Computed values

Ba2NiSbO6 in Fm-3m by TM (remark: doubtful: the average over energy may be far from the value at the Fermi level itself, and can even change the other way) -> electronic density of states near the Fermi level (within about 0.4 eV) 0.206 states/eV per atom
Ca3Mg4Ag2La3 in Imm2 by HISS -> electronic density of states near the Fermi level (within about 0.4 eV) 0.657 states/eV per atom, ΔE_mix vs. Fm-3m CaMg2La and Fm-3m CaAg2La 26.29 meV atom⁻¹